Within HSE06+D3, a sheet of HfSn2S3Se3 (R3, #146) (2 layers) is found to have a mean distance to the nearest neighbour of 2.577 Å, a height between the outermost atoms of 9.312 Å and a mean spacing of the layers of 6.320 Å.
The (110) surface of RhGa4 (P-421c) (10.5 Å film) was studied in r2SCAN, where its mean distance to the nearest neighbour equals 2.513 Å, its distance between the film's outermost nuclei equals 10.06 Å and its shortest distance between two atoms equals 2.441 Å.
Within r2SCAN, a (100)-oriented surface of Ta4Ru (I4/m, #87) (10.8 Å film) is found to have a mean distance to the nearest neighbour of 2.700 Å, a distance between the film's outermost nuclei of 9.942 Å and a shortest distance between two atoms of 2.638 Å.
Within r2SCAN, the (110) surface of BaSrPdAg (F-43m) (13.5 Å film) is found to have a mean distance to the nearest neighbour of 3.165 Å, a distance between the film's outermost nuclei of 11.68 Å and a shortest distance between two atoms of 3.010 Å.
A (010)-oriented surface of Pt5PdGe2Si (Amm2, #38) (17.1 Å film) was studied in r2SCAN, where its mean distance to the nearest neighbour equals 2.467 Å, its distance between the film's outermost nuclei equals 15.47 Å and its shortest distance between two atoms equals 2.391 Å.
Within r2SCAN, the (110) surface of Zr4VN4 (I4/m) (9.8 Å film) is found to have a mean distance to the nearest neighbour of 2.106 Å, a distance between the film's outermost nuclei of 8.586 Å and a shortest distance between two atoms of 2.029 Å.
Within r2SCAN, the (100) surface of Ca2IrPdZn (Imm2) (6.2 Å film) is found to have a mean distance to the nearest neighbour of 2.638 Å, a distance between the film's outermost nuclei of 4.293 Å and a shortest distance between two atoms of 2.450 Å.
A sheet of Sn2PtS6 (C2/m, #12) (1 layer) was studied in r2SCAN+D3(BJ), where its mean distance to the nearest neighbour equals 2.463 Å, its height between the outermost atoms equals 2.980 Å, its lattice constant a equals 3.617 Å and its lattice constant b equals 18.69 Å.
The (100) surface of TiIr2 (Cmmm) (3.8 Å film) was studied in r2SCAN, where its mean distance to the nearest neighbour equals 2.565 Å, its distance between the film's outermost nuclei equals 2.477 Å and its shortest distance between two atoms equals 2.543 Å.
The (100) surface of SnHgS2 (P-1) (11.2 Å film) was studied in r2SCAN, where its mean distance to the nearest neighbour equals 2.499 Å, its distance between the film's outermost nuclei equals 10.00 Å and its shortest distance between two atoms equals 2.378 Å.
A (001)-oriented surface of Ca3FeN3 (Cmcm, #63) (7.4 Å film) was studied in PBEsol, where its mean distance to the nearest neighbour equals 2.008 Å, its distance between the film's outermost nuclei equals 4.963 Å and its shortest distance between two atoms equals 1.739 Å.
Within HSE06, the (11-20) surface of Cd3S2Te (P3m1) (6.4 Å film) is found to have a mean distance to the nearest neighbour of 2.541 Å, a distance between the film's outermost nuclei of 5.129 Å and a shortest distance between two atoms of 2.464 Å.
Within r2SCAN, a (110)-oriented surface of MgRuCoSi (F-43m, #216) (12.3 Å film) is found to have a mean distance to the nearest neighbour of 2.454 Å, a distance between the film's outermost nuclei of 11.31 Å and a shortest distance between two atoms of 2.375 Å.
The (10-10) surface of TaCrN (P31m) (8.7 Å film) was studied in r2SCAN (remark: doubtful), where its mean distance to the nearest neighbour equals 1.993 Å, its distance between the film's outermost nuclei equals 7.459 Å and its shortest distance between two atoms equals 1.900 Å.
A (001)-oriented surface of RbBeF3 (P212121, #19) (6.3 Å film) was studied in HSE06, where its mean distance to the nearest neighbour equals 1.789 Å, its distance between the film's outermost nuclei equals 3.911 Å and its shortest distance between two atoms equals 1.502 Å.
The (001) surface of NiB (Pnma) (11.8 Å film) was studied in r2SCAN, where its mean distance to the nearest neighbour equals 1.903 Å, its distance between the film's outermost nuclei equals 10.53 Å and its shortest distance between two atoms equals 1.641 Å.
Within PBEsol, the (100) surface of NbVN2 (Imm2) (5.7 Å film) is found to have a mean distance to the nearest neighbour of 2.016 Å, a distance between the film's outermost nuclei of 4.203 Å and a shortest distance between two atoms of 1.948 Å.
A (100)-oriented surface of Rh3In (I4/mmm, #139) (5.9 Å film) was studied in r2SCAN, where its mean distance to the nearest neighbour equals 2.691 Å, its distance between the film's outermost nuclei equals 4.413 Å and its shortest distance between two atoms equals 2.664 Å.
Within r2SCAN, a (10-10)-oriented surface of Ca3Au2AgIn3 (P-62m, #189) (13.7 Å film) is found to have a mean distance to the nearest neighbour of 2.930 Å, a distance between the film's outermost nuclei of 12.19 Å and a shortest distance between two atoms of 2.851 Å.
A (0001)-oriented surface of Ag7Cu2 (R-3, #148) (13.6 Å film) was studied in r2SCAN, where its mean distance to the nearest neighbour equals 2.754 Å, its distance between the film's outermost nuclei equals 11.28 Å and its shortest distance between two atoms equals 2.749 Å.
A sheet of Te2SeO7 (Pmn21, #31) (2 layers) was studied in r2SCAN+D3(BJ), where its mean distance to the nearest neighbour equals 1.776 Å, its height between the outermost atoms equals 16.98 Å and its mean spacing of the layers equals 7.406 Å.
A sheet of Na2TcI6 (R-3, #148) (2 layers) was studied in r2SCAN+rVV10, where its mean distance to the nearest neighbour equals 2.796 Å, its height between the outermost atoms equals 9.348 Å and its mean spacing of the layers equals 6.175 Å.
Within r2SCAN, a (110)-oriented surface of TiCoAgAl (P4mm, #99) (12.1 Å film) is found to have a mean distance to the nearest neighbour of 2.497 Å, a distance between the film's outermost nuclei of 10.31 Å and a shortest distance between two atoms of 2.330 Å.
A (001)-oriented surface of Sc4FeBi (C2/c, #15) (10.3 Å film) was studied in r2SCAN, where its mean distance to the nearest neighbour equals 2.585 Å, its distance between the film's outermost nuclei equals 9.461 Å and its shortest distance between two atoms equals 2.370 Å.
Within r2SCAN, a (11-20)-oriented surface of Zr2TiN (P63/mmc, #194) (4.8 Å film) is found to have a mean distance to the nearest neighbour of 2.287 Å, a distance between the film's outermost nuclei of 3.144 Å and a shortest distance between two atoms of 2.087 Å.
Within r2SCAN, a (100)-oriented surface of MgSn2Sb2 (Cmc21, #36) (4.7 Å film) is found to have a mean distance to the nearest neighbour of 2.851 Å, a distance between the film's outermost nuclei of 2.484 Å and a shortest distance between two atoms of 2.773 Å.
A (110)-oriented surface of Mg3Ir2Ag (P4/mmm, #123) (11.2 Å film) was studied in r2SCAN, where its mean distance to the nearest neighbour equals 2.675 Å, its distance between the film's outermost nuclei equals 9.238 Å and its shortest distance between two atoms equals 2.620 Å.
Within PBEsol, a (001)-oriented surface of In2Cu2Sn (C2/c, #15) (5.7 Å film) is found to have a mean distance to the nearest neighbour of 2.549 Å, a distance between the film's outermost nuclei of 4.040 Å and a shortest distance between two atoms of 2.470 Å.
A (010)-oriented surface of CdPbAsP (Cc, #9) (12.9 Å film) was studied in r2SCAN, where its mean distance to the nearest neighbour equals 2.593 Å, its distance between the film's outermost nuclei equals 11.49 Å and its shortest distance between two atoms equals 2.519 Å.
A (100)-oriented surface of baryte (BaSO4) (8.8 Å film) was studied in HSE06, where its mean distance to the nearest neighbour equals 1.673 Å, its distance between the film's outermost nuclei equals 8.248 Å and its shortest distance between two atoms equals 1.454 Å.
Within r2SCAN, a (101)-oriented surface of Sc3Au2Cu (P4/mmm, #123) (6.3 Å film) is found to have a mean distance to the nearest neighbour of 2.680 Å, a distance between the film's outermost nuclei of 5.504 Å and a shortest distance between two atoms of 2.447 Å.
A (100)-oriented surface of Cu2SnTe3 (Imm2, #44) (8.6 Å film) was studied in r2SCAN, where its mean distance to the nearest neighbour equals 2.569 Å, its distance between the film's outermost nuclei equals 6.990 Å and its shortest distance between two atoms equals 2.508 Å.